* BaSrSi2N4 (Pbcm): r2SCAN+rVV10 crystallographic density Dx 4.88 g/cm^3, decomposition energy ΔEd (compound minus competing phases) 7 meV/atom, atomisation energy per atom 5.57 eV per atom
* Ca4Cd3ZnHf8O24 (P-1): r2SCAN crystallographic density Dx 7.46 g/cm^3, decomposition energy ΔEd (compound minus competing phases) 38 meV/atom, atomisation energy per atom 6.50 eV per atom
* AgMn14S14I (I-4): HSE06 crystallographic density Dx 3.51 g/cm^3
* Bi2Sb3Te5 (Pm): r2SCAN+U+rVV10 crystallographic density Dx 7.17 g/cm^3, decomposition energy ΔEd (compound minus competing phases) 41 meV/atom, density of states at the Fermi level 0.34 per eV per atom
* Sr5Pt2Cu2Sb4Cl2 (R-3m): r2SCAN+rVV10 crystallographic density Dx 6.29 g/cm^3, atomisation energy per atom 4.26 eV per atom, density of states at the Fermi level 0.323 per eV per atom
* CuCoO2 (C2/m): r2SCAN crystallographic density Dx 6.56 g/cm^3, decomposition energy ΔEd (compound minus competing phases) 202 meV/atom, atomisation energy per atom 4.48 eV per atom
* Ag2HgSnTe4 (I-42m): r2SCAN+rVV10 crystallographic density Dx 6.51 g/cm^3, decomposition energy ΔEd (compound minus competing phases) 20 meV/atom, atomisation energy per atom 2.71 eV per atom, density of states at the Fermi level 0.01 per eV per atom
* ThCN (C2/m): r2SCAN crystallographic density Dx 8.42 g/cm^3, decomposition energy ΔEd (compound minus competing phases) 32 meV/atom, atomisation energy per atom 7.24 eV per atom